Within r2SCAN, Ga₂Se₂S (Cc) is found to have an electron DOS mass m_de of 0.23 mₑ, an effective conduction band density of states (300 K) of 2.8e+18 cm^-3, an E_CB2 − E_CB1 of 0.47 eV, a hole effective mass of 1.3 mₑ, a DOS effective mass m*_DOS (holes) of 2.6 mₑ and a 300 K effective density of valence-band states N_V of 1.1e+20 cm^-3.
Within r2SCAN, Ag2HPO4 (P3112) is found to have an electron DOS mass m_de of 0.55 mₑ, an effective conduction band density of states (300 K) of 1e+19 cm^-3, an E_CB2 − E_CB1 of 1.77 eV, a hole effective mass of 8.0 mₑ, a DOS effective mass m*_DOS (holes) of 14 mₑ and a 300 K effective density of valence-band states N_V of 1.3e+21 cm^-3.